First-principles data

Within HSE06 hybrid DFT, interstitial C near the interface between nitrided SiO$_{2}$ and the polar faces of 4H-SiC (0.4 Å into the 4H-SiC from interface 1, the Si face, (0001), of 4H-SiC against nitrided SiO2, bonded to 4 Si at charge +2, bonded to 4 Si at charge -2) (remark: one site in one model; the defect moves or rebonds away from this site; this method missed its lab check) is found to have a (+1/0) charge transition level above the VBM of 4H-SiC of 1.33 eV, an E$_{C}$ − E(+1/0) for 4H-SiC of 1.80 eV, a defect level (+1/0) above E$_{V}$ of a-SiO$_{2}$ of 3.85 eV, a depth of the (+1/0) defect level below the conduction band edge of amorphous SiO$_{2}$ of 3.63 eV, a (0/-1) charge transition level above the VBM of 4H-SiC of 2.16 eV and an E$_{C}$ − E(0/-1) for 4H-SiC of 0.97 eV.